Computed values

| crystal | symmetry | case | theory | remark | result |
|---|---|---|---|---|---|
| rhombohedral MgPb3S3Se | R3m, rhombohedral | - | HSE06 | - | theoretical widest gap near the Fermi level 0.741 eV; theoretical gap between filled and empty levels 0.741 eV |
| tetragonal InSn2Sb | I-42d, tetragonal | (110) face, 7.0-Å-thick slab | mBEEF | doubtful: the k-mesh, or the interpolation on it, may be too coarse | work function 4.47 eV |
| rock-salt SnTe | Fm-3m | Co substituting for Sn, 1 in 16 | MACE-MPA-0 (machine-learned potential) | - | substitution energy 1.77 eV |
| triclinic Ag2ZnSnS3Te | P1, triclinic | substitutional As on the Te site, 1/4 substitution | r2SCAN | - | lattice constant a 5.618 Å; lattice constant b 5.617 Å; lattice constant c 7.322 Å; mean distance from the doped site to its 4 nearest neighbours 2.559 Å; change in volume per atom -1.539 % |
| orthorhombic Mn2ZrCSi | Cmcm, orthorhombic | - | N12 | - | density of states within about 0.4 eV of the Fermi level 0.730 states/eV per atom; spin polarisation near the Fermi level -5.04 %; largest spin moment on one atom 0.926 μB |
| rhombohedral KTbS2 | R-3m, rhombohedral | (11-20) face, 4.0-Å-thick slab | SevenNet-0+D3(BJ) (machine-learned potential) | - | surface energy 0.74 J/m2 |
| Ti2Se3 | R-3 | neutral H interstitial, 30-atom cell | r2SCAN | - | largest shift of a host atom 0.309 Å |
| tetragonal Ag4Al5 | I4/mmm, tetragonal | - | r2SCAN | - | volume 16.5 Å³/atom |
| Fe5Co6Ga | Immm | neutral Fe-on-Co antisite (next to 6 Co, 6 Fe and 2 Ga), 24-atom cell | r2SCAN+rVV10 | - | density of states within about 0.4 eV of the Fermi level 0.316 states/eV per atom; spin polarisation near the Fermi level -6.51 %; net spin moment of the cell 49.12 μB; largest spin moment on one atom 3.065 μB |
| monoclinic ordered GaGeTe0.25S0.75 | Pm, monoclinic | - | PET-OMat-S+D3(BJ) (machine-learned potential) | - | volume 23.8 Å³/atom |
| MgPtPd4 | Cmmm | (010) surface, 5.8 Å film | SOGGA | doubtful: it includes the strain energy of another functional's geometry | surface energy 1.96 J/m2 |
| tetragonal SrLa2 | I4/mmm, tetragonal | (110) face, 5.3-Å-thick slab | r2SCAN+SOC | - | surface energy 0.60 J/m2 |
| Mg14NiSn | Amm2 | neutral Sn interstitial, 32-atom cell | r2SCAN | - | largest shift of a host atom 2.569 Å |
| BaSr2Ca3 | P4/mmm | (110) surface, 13.0 Å film | r2SCAN+SOC | doubtful: the cells may differ in a second way, such as a distortion that only some of them made, so their differences needn't come from the stated change | work function 2.58 eV |
| trigonal CsKSeF6 | P312, trigonal | neutral K interstitial, 27 atoms per supercell | r2SCAN | - | net spin moment of the cell 1 μB; largest spin moment on one atom 0.184 μB |
| cubic Ni3Bi2Se2 | I213, cubic | - | LDA | - | density of states within about 0.4 eV of the Fermi level 0.378 states/eV per atom |
| CaNi2Ga2 | - | (100) film, about 8 Å thick, with Eu for the outermost Ca | HISS | - | spin polarisation near the Fermi level -5.41 %; largest spin moment on one atom 6.956 μB |
| stannite Cu2HgGeS4 | - | substitutional Bi on the Cu site, 1/8 substitution | LDA | doubtful: it includes the strain energy of another functional's geometry | substitution energy 2.89 eV |
| cubic Nb4MnFe3 | Im-3m, cubic | - | HISS | doubtful: it includes the strain energy of another functional's geometry | energy of mixing from NbMn and NbFe in the Pm-3m structure -46.23 meV/atom |
| hexagonal ordered LaAs0.5Sb0.5 | P63/mmc, hexagonal | (11-20) face, 6.6-Å-thick slab | HISS | - | theoretical smallest direct gap 0.533 eV |
| Cd3Zn3S2Te2Se2 | Pm | - | HSE06 | - | theoretical band gap 1.27 eV |
| cubic TaCr2 | Fd-3m, cubic | substitutional Mo on the Ta site, Mo doping level: 12.5% | MS2 | - | density of states within about 0.4 eV of the Fermi level 1.001 states/eV per atom |
| monoclinic WGeAs | C2/m, monoclinic | (010) face, 9.8-Å-thick slab | PBEsol | - | surface energy 1.91 J/m2 |
| rhombohedral Sr2PtNiO6 | R-3, rhombohedral | neutral Sr-site vacancy, 40 atoms per supercell | LDA | - | theoretical gap between filled and empty levels 0.000 eV |
| trigonal NbPt3S8 | P-3m1, trigonal | - | rVV10 | - | density of states within about 0.4 eV of the Fermi level 0.352 states/eV per atom; shear modulus (Hill average) 22.96 GPa; Young's modulus (Hill average) 59.26 GPa; elastic constant C11 135.3 GPa; elastic constant C12 59.36 GPa; elastic constant C13 26.54 GPa |
| hexagonal Sc3Pd2In3 | P-62m, hexagonal | (10-10) face, 6.4-Å-thick slab | PBEsol | - | density of states within about 0.2 eV of the Fermi level 0.966 states/eV per atom |
| orthorhombic Ta4Mo3Ir | Pmmm, orthorhombic | - | r2SCAN | - | lattice constant a 3.226 Å; lattice constant b 4.527 Å; lattice constant c 9.029 Å |
| vacancy-ordered double perovskite Rb2TiBr6 | - | substitutional In on the Ti site, 1/4 substitution | N12 | doubtful: it includes the strain energy of another functional's geometry | substitution energy 3.14 eV |
| MnPd5S | P4/mmm | V substituting for Mn, 1 in 4 | r2SCAN | - | density of states within about 0.4 eV of the Fermi level 0.448 states/eV per atom; spin polarisation near the Fermi level 18.09 %; net spin moment of the cell 16.79 μB; largest spin moment on one atom 4.420 μB |
| Sc4CoPd2Zn | R-3m | (10-10) surface, 6.6 Å film | AM05 | doubtful: it includes the strain energy of another functional's geometry | surface energy 1.72 J/m2 |
| Mg3HfPd4 | I4/mmm | neutral C interstitial, 32-atom cell | MGGAC | - | density of states within about 0.4 eV of the Fermi level 0.456 states/eV per atom |
| tetragonal Mg2LaPt2 | I4/mmm, tetragonal | - | HSE06 | - | density of states within about 0.4 eV of the Fermi level 0.385 states/eV per atom |